Simulation summary

Q: What does DFT (r2SCAN) give for Zn3AgHf8 [P4/mmm]?
A: The mean Bader basin volume V_Bader of Hf is 18.4 Å³, the mean Bader basin volume V_Bader of Ag is 23.4 Å³ and the mean Bader basin volume V_Bader of Zn is 20.2 Å³.

Q: What does r2SCAN+U give for Np2CdTl3O9 [P-3m1]?
A: The mean Bader basin volume V_Bader of Tl is 24.3 Å³, the mean Bader basin volume V_Bader of Cd is 13.7 Å³, the mean Bader basin volume V_Bader of Np is 13.7 Å³ and the mean Bader basin volume V_Bader of O is 13.4 Å³.

Task: estimate the DFT (r2SCAN) result for ZnCdLiF6 [P4_2nm].
Answer: mean Bader basin volume V_Bader of Li 3.1 Å³, mean Bader basin volume V_Bader of Cd 13.4 Å³, mean Bader basin volume V_Bader of Zn 7.8 Å³ and mean Bader basin volume V_Bader of F 14.0 Å³

Task: estimate the DFT (r2SCAN) result for thallium tetrafluoroaluminate (TlAlF4) [C2/c].
Answer: mean Bader basin volume V_Bader of Tl 26.0 Å³, mean Bader basin volume V_Bader of Al 3.0 Å³ and mean Bader basin volume V_Bader of F 13.2 Å³

Q: What does r2SCAN+rVV10 give for LuPo [Fm-3m]?
A: The mean Bader basin volume V_Bader of Lu is 17.6 Å³ and the mean Bader basin volume V_Bader of Po is 41.2 Å³.

Q: What does DFT (r2SCAN) give for Al16Ni7Sc6 [Fm-3m]?
A: The mean Bader basin volume V_Bader of Sc is 12.4 Å³, the mean Bader basin volume V_Bader of Ni is 25.3 Å³ and the mean Bader basin volume V_Bader of Al is 11.5 Å³.

Task: estimate the DFT (r2SCAN) result for PdMgAgF6 [C2/c].
Answer: mean Bader basin volume V_Bader of Ag 19.2 Å³, mean Bader basin volume V_Bader of Mg 4.5 Å³, mean Bader basin volume V_Bader of Pd 12.9 Å³ and mean Bader basin volume V_Bader of F 14.6 Å³

Task: estimate the r2SCAN+rVV10 result for Y8GeP3Te4 [R-3m].
Answer: mean Bader basin volume V_Bader of Y 16.1 Å³, mean Bader basin volume V_Bader of Ge 34.3 Å³, mean Bader basin volume V_Bader of P 32.0 Å³ and mean Bader basin volume V_Bader of Te 39.5 Å³

Q: What does DFT (r2SCAN) give for Co2Zr3Ge4 [C2/m]?
A: The mean Bader basin volume V_Bader of Zr is 14.6 Å³, the mean Bader basin volume V_Bader of Co is 13.3 Å³ and the mean Bader basin volume V_Bader of Ge is 19.4 Å³.

Task: estimate the DFT (r2SCAN) result for GaPtBa2O6 [R-3m].
Answer: mean Bader basin volume V_Bader of Ba 21.9 Å³, mean Bader basin volume V_Bader of Pt 11.5 Å³, mean Bader basin volume V_Bader of Ga 6.9 Å³ and mean Bader basin volume V_Bader of O 12.3 Å³

Task: estimate the r2SCAN+U result for ScTaVO6 [P42nm].
Answer: mean Bader basin volume V_Bader of Sc 8.3 Å³, mean Bader basin volume V_Bader of Ta 9.0 Å³, mean Bader basin volume V_Bader of V 6.9 Å³ and mean Bader basin volume V_Bader of O 12.7 Å³

Task: estimate the DFT (r2SCAN) result for InNi2Sc [Fm-3m].
Answer: mean Bader basin volume V_Bader of Sc 10.3 Å³, mean Bader basin volume V_Bader of Ni 15.9 Å³ and mean Bader basin volume V_Bader of In 18.1 Å³

Q: What does DFT (r2SCAN) give for RhGa2Al [Cmcm]?
A: The mean Bader basin volume V_Bader of Rh is 21.9 Å³, the mean Bader basin volume V_Bader of Ga is 14.9 Å³ and the mean Bader basin volume V_Bader of Al is 8.7 Å³.

Task: estimate the r2SCAN+U+rVV10 result for MnAgKCl4 [P2_1/m].
Answer: mean Bader basin volume V_Bader of K 21.4 Å³, mean Bader basin volume V_Bader of Ag 20.5 Å³, mean Bader basin volume V_Bader of Mn 12.9 Å³ and mean Bader basin volume V_Bader of Cl 31.0 Å³

Q: What does DFT (r2SCAN) give for PdRh2Ba6 [P-31m]?
A: The mean Bader basin volume V_Bader of Ba is 39.7 Å³, the mean Bader basin volume V_Bader of Rh is 43.3 Å³ and the mean Bader basin volume V_Bader of Pd is 48.5 Å³.

Q: What does DFT (r2SCAN) give for BiNiTi3 [P2_1/m]?
A: The mean Bader basin volume V_Bader of Ti is 13.1 Å³, the mean Bader basin volume V_Bader of Ni is 18.2 Å³ and the mean Bader basin volume V_Bader of Bi is 32.3 Å³.

Task: estimate the DFT (r2SCAN) result for AlRu2Y2 [Immm].
Answer: mean Bader basin volume V_Bader of Y 15.7 Å³, mean Bader basin volume V_Bader of Ru 28.4 Å³ and mean Bader basin volume V_Bader of Al 11.9 Å³

Q: What does DFT (r2SCAN) give for Nb2Ni9Cu [P4/mmm]?
A: The mean Bader basin volume V_Bader of Nb is 12.0 Å³, the mean Bader basin volume V_Bader of Ni is 11.6 Å³ and the mean Bader basin volume V_Bader of Cu is 10.9 Å³.

Task: estimate the DFT (r2SCAN) result for ε-bismuth oxide [Pccn].
Answer: mean Bader basin volume V_Bader of Bi 23.3 Å³ and mean Bader basin volume V_Bader of O 14.8 Å³

Q: What does DFT (r2SCAN) give for Rh9MoTi2 [P4/mmm]?
A: The mean Bader basin volume V_Bader of Ti is 8.9 Å³, the mean Bader basin volume V_Bader of Mo is 12.3 Å³ and the mean Bader basin volume V_Bader of Rh is 15.3 Å³.

Q: What does DFT (r2SCAN) give for Mg4La [I4/m]?
A: The mean Bader basin volume V_Bader of La is 31.6 Å³ and the mean Bader basin volume V_Bader of Mg is 25.0 Å³.

Task: estimate the r2SCAN+rVV10 result for Ho2BaS4 [Pnma].
Answer: mean Bader basin volume V_Bader of Ba 25.5 Å³, mean Bader basin volume V_Bader of Ho 15.3 Å³ and mean Bader basin volume V_Bader of S 29.9 Å³

Q: What does DFT (r2SCAN) give for HfYb2H8 [Imm2]?
A: The mean Bader basin volume V_Bader of Yb is 14.3 Å³, the mean Bader basin volume V_Bader of Hf is 12.6 Å³ and the mean Bader basin volume V_Bader of H is 7.0 Å³.

Task: estimate the DFT (r2SCAN) result for ScTeO3F [Pnna].
Answer: mean Bader basin volume V_Bader of Sc 8.4 Å³, mean Bader basin volume V_Bader of Te 18.8 Å³, mean Bader basin volume V_Bader of O 15.0 Å³ and mean Bader basin volume V_Bader of F 16.4 Å³